Compound & Space group & System & Theory & Remark & Result & expt. \\
\hline
Nb & Im-3m & (110) surface, 11.5 Å film & SCAN & doubtful: it includes the strain energy of another functional's geometry & surface energy 2.18 J/m² & Nb (Im-3m): mean surface energy = 2.1 J/m² (high temperature, printed temperature unit doubtful) \\
diamond cubic Si(001) surface & - & H-terminated 4.1 Å slab & HSE & - & ionization potential 6.18 eV & - \\
Ti$_3$Nb$_3$Bi$_2$ & R32 & - & GGA-PBEsol & - & density of states within about 0.2 eV of the Fermi level 1.332 states/eV per atom; shear modulus (Hill average) 23.38 GPa; Young's modulus (Hill average) 66.51 GPa; elastic constant C11 170.5 GPa; elastic constant C12 133.6 GPa; elastic constant C13 125.4 GPa & - \\
ordered Sn$_{0.25}$Ge$_{0.75}$(100) surface & Pmn2$_1$ & H-terminated 4.2 Å slab & GGA-PBE & - & surface energy relative to the bulk and H2 molecules 0.350 J/m² & - \\